Calculations on rupture of the silicon–oxygen bond of the low-k organosilicate model compound Si(CH3)2(OH)-OSiH3 by the OH⁻ anion in an aqueous medium (explicit solvation by 3 further H2O, 1 mol dm⁻³ etchant, by an associative mechanism) with ωB97M-V/SMD//B3LYP-D4 (remark: this method missed its lab check; the change with temperature is unreliable) yield a maximum Gibbs energy rise from the reactants or any minimum to a later transition state at 80 °C of 69.1 kJ mol⁻¹ and a lg(k/s⁻¹) per bond from Eyring theory at 80 °C and c(etchant) = 1 mol/L of 2.7.
Calculations on the vacancy–boron complex (V_O–B_Si) in sinoite (Si2N2O) (charge 0, spin 1/2, about C1 symmetry, nucleus: N with 3 Si at 1.72 to 1.74 Å, 1.74 Å from the atom with the most spin) with HSE06 yield a ¹⁴N A-tensor eigenvalue of smallest magnitude of 22.5 MHz, a nitrogen-14 hyperfine interaction tensor eigenvalue with the middle absolute value of 22.9 MHz, a ¹⁴N HFC tensor principal value of greatest magnitude of 35.9 MHz and a core polarisation term of the ¹⁴N isotropic HFCC of -3.89 MHz.
Calculations on acetylacetone (enol) adsorbed on β-Si3N4(0001) with 6.0 OH and 6.0 NH per nm² (1.50 nm² cell) with r2SCAN+rVV10 (remark: the slab has a lower form) yield a shortest O–H distance between the molecule and the surface (O in the molecule, H in the surface) of 1.84 Å and a net Bader charge of the adsorbed molecule of 0.03 e.
Calculations on a Cl atom (bonded to Si, and to Hf of the surface) of intact adsorbed SiMe3Cl on bare monoclinic HfO2(-111) (coverage 0.76 per nm²) with r2SCAN ΔSCF on r2SCAN+rVV10 geometries (remark: its lab check passed, but had no case like this; at best metastable, as a reacted form is lower) yield a Cl 2p3/2 core ionization energy (relative to the vacuum level of the surface with no adsorbate, calibrated using one experimental peak) of 205.44 eV.
With ωB97M-V//ωB97X-D3(BJ), we obtain for gaseous Pb(OH)2 (name: dihydroxolead) a Pb 6p character of the added electron's orbital in the geometry-optimised anion of 90 %, an O 2p character of the added electron's orbital in the geometry-optimised anion of 6 % and a root-mean-square (RMS) radius of the orbital occupied by the extra electron in the geometry-optimized anion of 2.3 Å.
With RPBE on rev-vdW-DF2 geometries, we obtain for one W atom on free-standing monolayer 1H-TaS2 with two S vacancies, one in each face and as close as they can be (remark: the same calculation in r2SCAN+rVV10 missed its lab check) a −ΔE_ads at the most stable site, relative to the free atom of 5.85 eV, a relative energy of the permeation transition state (reference: isolated atom) of -3.34 eV, a ΔE_min (ref. adatom on pristine sheet) of -0.81 eV and an energy at the top of the pass-through path measured from the adatom state on the pristine monolayer of 1.71 eV.
With PBEsol on r2SCAN+rVV10 geometries, we obtain for a freestanding (-111)-oriented monoclinic ZrO2 (P21/c) thin film with a thickness of 2 cation layers (in-plane lattice constants optimized, areas taken before relaxation, unpassivated) (remark: not checked against measurements) a γ_surf (mean of both faces) of 0.97 J/m2, a relative energy with the bulk monoclinic (P21/c) phase set to zero of 673.8 meV per cation and an absolute vacuum-level difference between the two surfaces of 0.00 eV.
With PBE0-D3(BJ)//ωB97X-D3(BJ), we obtain for the gas-phase reaction HfCl4 + Si(O)(OSiH3)2 → Hf(OSiCl(OSiH3)2)Cl3 (second reactant: a molecular model of a silanone, which is an Si=O; surface modeled: silica) (remark: not checked against measurements) an enthalpy of reaction at 298 K of -295.5 kJ mol⁻¹.
Calculations on Ruddlesden-Popper Sr4Hf3O10 (stress-free, space group P21/c, the ideal Ruddlesden-Popper cell's axes a ≤ b) with r2SCAN+rVV10 (remark: this method missed its lab check; the Ruddlesden-Popper cell can't hold tilts that may lower it) yield a soft TO mode frequency for E ∥ a of 242 cm-1, a frequency of the b-polarised soft phonon of 242 cm-1, a soft-mode frequency along the c axis of 147 cm-1, a ratio of the soft-mode dielectric strength to the ionic permittivity along a of 0.10, a fraction of the b-axis ionic permittivity due to the soft mode of 0.10 and a relative weight of the soft mode in the phonon part of the permittivity (E ∥ c) of 0.17.
With r2SCAN molecular dynamics, we obtain for one impact of a neutral 50 eV Ar atom on Si(100)-(2×1), with one Cl on each dimer atom (incident at 75° from the normal, on a line that passes 0.97 Å from Cl 1.9 Å above the top and 0.70 Å from Cl 1.9 Å above the top, slab at 0 K, depths below the host's highest atom, negative above it) (remark: one trajectory, not a mean) a slab KE at t = 118.4 fs of 2.10 eV and a slab KE at t = 159.4 fs of 2.05 eV.
Calculations on the reaction NH2(g) + H* → NH3(g) (abstraction by a radical) at a surface Si atom on H-covered 4H-SiC(0001) (0.98 nm² cell) with transition-state theory on HSE06-D3(BJ)//r2SCAN+rVV10 with a CCSD(T) cluster correction (remark: r2SCAN+rVV10 missed its lab check on barriers) yield a log10 of the reaction rate per free site (s⁻¹) from the gas phase at 1 Torr and 1100 °C of 3.7, a log10 of the reaction rate per free site (s⁻¹) from the gas phase at 1 Torr and 1350 °C of 3.9 and a log10 of the reaction rate per free site (s⁻¹) from the gas phase at 1 Torr and 1600 °C of 4.0.
With r2SCAN-D4//PBE0-D3(BJ), we obtain for the gas-phase reaction Al(OMe)3 + H2O → Al(OH)(OMe)2 + MeOH (remark: not checked against measurements; the saddle lies below the separated products; the reactants first form a complex; the barrier from the reactants' complex may be much higher) a HTS − ΣH(separated reactants) at 298 K, one step of -71.4 kJ mol⁻¹.